DFT results

transition-state theory on optB88-vdW//r²SCAN+rVV10 (no better than guessing on published processes) gives the initial uptake of Mo(CO)6 with no inhibitor on Mo(110) (bare) vs. amorphous HfO₂ (bare) (precursor at 10 Pa) (remark: r2SCAN+rVV10 missed its lab check on sticking probabilities; first steps on ideal surfaces, not a film's selectivity; one patch of a glass that a learned potential made; the limits are for a further step that takes 1 s or no time; this approach missed its lab check on selectivity; uptake on Mo(110) may be too high) a lower limit of log10 of the uptake rate on molybdenum (110) over that on bare HfO₂ at 150 °C of 0.0, a lower limit of log10 of the uptake rate on molybdenum (110) over that on bare HfO₂ at 250 °C of 0.4, a lower limit of log10 of the uptake rate on molybdenum (110) over that on bare HfO₂ at 350 °C of 1.1, a log10 uptake-rate ratio Mo(110) / bare HfO₂, upper limit, at 150 °C of 3.9, a log10 uptake-rate ratio Mo(110) / bare HfO₂, upper limit, at 250 °C of 4.1 and a log10 uptake-rate ratio Mo(110) / bare HfO₂, upper limit, at 350 °C of 4.2.